First-principles data

r²SCAN+rVV10 gives the ligand transfer F* + Hhfac → hfac* + HF, which hands hfac to the added Zr atom (originally bonded to 6 F) on β-ZrF4(100) slab with one ZrF4 unit added (1.54 nm^2 surface supercell) (remark: the saddle may be that of another motion) a QTAIM charge of the reacting Zr atom in the transition state of 2.85 e, a QTAIM charge of the reacting F atom in the transition state of -0.73 e and a QTAIM charge of the reacting H atom in the transition state of 0.77 e.

r²SCAN+rVV10 gives the reaction BuSH → SBu* + H* (by S-H scission; BuSH = butanethiol) on hydroxylated ZrO2(-111) in the monoclinic phase, with 4.5 bridging OH/nm² (simulation cell cross-section 1.33 nm²) a Bader net atomic charge of the reacting Zr at the saddle point of 2.65 e, a Bader net atomic charge of the reacting O at the saddle point of -1.23 e, a Bader net atomic charge of the reacting S at the saddle point of -0.47 e and a Bader net atomic charge of the reacting H at the saddle point of 0.40 e.

r²SCAN+rVV10 predicts that the reaction ZrCp(NMe2)3 → Zr(C5H5)(NMe2)2* + NMe2* (ZrCp(NMe2)3 = (cyclopentadienyl)tris(dimethylamido)zirconium) on bare W(110) slab (simulation cell cross-section 1.13 nm²) (remark: crowded by its periodic images) has a Bader net atomic charge of the reacting Zr at the saddle point of 1.93 e and a Bader net atomic charge of the reacting N at the saddle point of -1.21 e.

r²SCAN+rVV10 predicts that the reaction O-ZrCl3* + NH3 → O-ZrCl2(NH2)* + HCl (co-reactant's ligand exchange; following O-H* + ZrCl4 → O-ZrCl3* + HCl; the grafted Zr is bonded to one O and one OH of the surface) on α-cristobalite SiO2(101) surface with a single-silanol density of 4.9 nm⁻² (periodic surface cell, 1.63 nm²) has a Bader net atomic charge on the reacting Zr atom, transition state of 2.54 e, a Bader net atomic charge on the reacting Cl atom, transition state of -0.54 e, a Bader net atomic charge on the reacting N atom, transition state of -1.28 e and a Bader net atomic charge on the reacting H atom, transition state of 0.40 e.